Calculated properties

r2SCAN gives an interstitial oxygen impurity at a Σ5 [001](210) symmetric tilt boundary in NiAl (CsCl structure) (1.36 solute atoms per nm²) a closest O-Al approach of 1.87 Å, a net atomic charge of the O solute from Bader analysis of -1.87 e and an increase in normal expansion over the pure, solute-free grain boundary of 0.09 Å.